DFT results

| formula | symmetry | system | theory | result |
|---|---|---|---|---|
| IrO2 | Pa-3 | - | HSE06 | bulk modulus B0 346 GPa |
| HfZr₂S₂Se₄ | P3m1 | - | LDA (VWN) | calculated minimum vertical band gap 0.852 eV |
| TiWMoCo | Imm2 | +1% uniaxial strain along [010], other dimensions held | PBEsol+DMFT | largest paramagnetic-state d-shell local moment at long times 0.496 μB; maximum equal-time d-shell moment 1.731 μB; quasiparticle mass enhancement 1.438 |
| Pt₃PdCo₄ | Cm | sheared by +1.5% between the [100] and [010] axes | PBEsol | density of states within about 0.2 eV of the Fermi energy 0.949 states/eV per atom; spin polarization around the Fermi energy -70.09 %; maximum spin magnetic moment on a single atom 1.902 μB; tangential stress 1.241 GPa |